DFT results

Ni₂Si₃ (P6₃/mmc, No. 194), boron interstitial (Bᵢ); r²SCAN; net cell magnetic moment change ΔM for one added B atom: 0.00 μ_B
SrCaYBiO6 (P-1); HSEsol; net magnetization: 0.0 Bohr magnetons per atom
TmAsO₄ (I4₁/amd, No. 141); the study of doping limits (r2SCAN, against HSE06's band edges); upper limit of the Fermi level under n-type doping, measured down from the CBM: 0.53 eV; E_pin(p-type) − E_VBM: 1.04 eV
L12 ScPt3 (Pm-3m), (211) surface; r²SCAN; γ_surf: 2.2 J/m2
LaCu₃Ga₄O₁₂ (Im-3, No. 204); r²SCAN; net magnetization: 0.0 Bohr magnetons per atom
Mg₁₆S₁₅Cl (I-43m, No. 217); r2SCANh; net magnetization: 0.0 Bohr magnetons per atom
Tb₃Be₂Ge₄ (C2/m, No. 12); r²SCAN; bulk modulus: 90 GPa
Zr3NbC4 (R-3m); r2SCAN+rVV10; average volume per atom: 12 Å³/atom
SnV₄O₁₂ (C2, No. 5); HSE; ΔH_f: -2.2 eV/atom
Na₂Pd₃Tl (R-3m, No. 166); r²SCAN; bulk modulus: 75 GPa
ordered CdTe₀.₈S₀.₂ (R3m, No. 160), neutral vacancy on the cadmium sublattice (V_Cd), Cd-rich conditions; r2SCAN+rVV10; formation energy: 2.4 eV
Ca₃₂Ti₇SnN₃₂ (P1, No. 1); r2SCANh; calculated band gap: 2.5 eV
CsK₂Sb₂Br₉ (P-3m1, No. 164); r2SCAN+rVV10; net magnetization: 0.0 Bohr magnetons per atom
rutile TiO2 (P42/mnm); r2SCAN+rVV10; calculated minimum direct band gap: 2.22 eV; vs experimental value: smallest direct gap = 3.2 eV (rutile)
ZrSiTe (P4/nmm, No. 129), (0 0 1) facet; RPBE; E_ads(N) from RPBE: 1.88 eV
CuHg2InS4 (I-4); r2SCAN+rVV10; shear modulus of elasticity: 19 GPa; Young's modulus of elasticity: 52 GPa
brannerite-type CoV₂O₆, (2 0 1) facet; r2SCAN+U+rVV10; ionization potential (IP): 8.0 eV
Nb₄SiC₃ MAX phase, (10-12) facet; r²SCAN; work function: 3.6 eV
MgCoNi (Amm2, No. 38); r²SCAN; max. atomic moment: 1.87 μ_B; μ_0M_s: 0.60 T; magnitude of the spin polarization at the Fermi level: 41 %; energy by which FM order is favored over the best competing order: 21 meV per magnetic atom
BaIn₂Se₄ (Fddd, No. 70); HSE; ΔH_f: -1.2 eV/atom
SrPd₂Ag₃ (P6/mmm, No. 191); r²SCAN; shear modulus of elasticity: 37 GPa; Young's modulus of elasticity: 97 GPa
Mg₅HfPt₆ (Cmmm, No. 65); r²SCAN; net magnetization: 0.0 Bohr magnetons per atom
Si₂H₂S₃ (P-42₁c, No. 114); derived from HSE06, and from the study of self-trapping (r2SCAN+rVV10, with the carrier's self-interaction removed), with any spin-orbit correction; calculated band gap (including any spin-orbit correction) minus the self-trapped hole level depth: 3.45 eV
ThGe₂ (Cmmm, No. 65), (1 1 0) facet; GGA-PBEsol; γ_surf: 1.1 J/m2
CuGa5Se8 (C2); r²SCAN; average volume per atom: 24 Å³/atom
ThCu₂P₂ (P-3m1, No. 164), (0001) facet; r²SCAN; ionization potential (IP): 4.5 eV
Nd₆DySe₈ (Fm-3m, No. 225), (1 0 0) facet; r²SCAN (remark: on the NdSe side of (100), next to Nd); ΔE‡_diss(H₂*, r²SCAN): 0.93 eV; activation barrier E_a for dissociative adsorption of H₂(g) calculated with the r2SCAN functional: 0.803 eV; r2SCAN dissociative adsorption energy of H₂ (adjacent fragments): -0.08 eV; E_TS for H₂ dissociation in r2SCAN: 0.80 eV
Y₂Ti₂O₅S₂ (I4/mmm, No. 139); HSE; average volume per atom: 15 Å³/atom
ScPtGe (Pnma, No. 62), neutral vacancy on the platinum sublattice (V_Pt); r²SCAN; vacancy-induced Δμ_tot: 0.00 μ_B
Mn₄N₃ (I4/mmm, No. 139), (1 0 0) facet; RPBE; E_ads(H) from RPBE: -0.02 eV; RPBE adsorption energy of OH: 0.04 eV; difference in adsorption energy (H minus OH) calculated with the RPBE functional: -0.06 eV
MgCd3Te4 (Amm2), interstitial S; r2SCAN+rVV10; S–host binding energy for a single guest atom: -0.59 eV; volume change on inserting one S atom: 19.6 Å3; net cell magnetic moment change ΔM for one added S atom: 0.00 μ_B
Rb₁₆Hg₇PdF₃₂ (P4/mmm, No. 123); r2SCAN0; ΔH_f: -2.4 eV/atom